Computed values

GaVO₄ (space group I-4, no. 82) / r2SCAN meta-GGA / median photon energy of the optical transitions 6.708 eV
Ga₂SSe₂ (space group I4₁md, no. 109) / r²SCAN+rVV10 / median photon energy of the optical transitions 5.957 eV
InSe (space group Pnnm) / HSE06+BSE / median photon energy of the optical transitions 3.533 eV
TiGeO₄ (space group P-42₁m, no. 113), (2,2) superlattice / TASK / median photon energy of the optical transitions 7.885 eV
BaMg₂Sb₂ (space group I4/mmm, no. 139) / r2SCAN meta-GGA / median photon energy of the optical transitions 3.525 eV
InN (space group P4₂/mnm, no. 136) / B1WC / median photon energy of the optical transitions 5.371 eV
Rb₂Sn₂AsBi (space group P3m1, no. 156) / AM05 / median photon energy of the optical transitions 2.229 eV
BaPbTi₂O₆ (space group P4mm, no. 99), (2,2) superlattice / MS2 (remark: doubtful) / median photon energy of the optical transitions 5.631 eV